Computed values

EuMg3(BF4)8 in P-1; r²SCAN+rVV10; calculated density: 3.03 g/cm³; cohesive energy (E_coh): 5.30 eV per atom
Au2HfN2TaTi2 in P21/m; DFT (r2SCAN); ΔHf: -1.07 eV per atom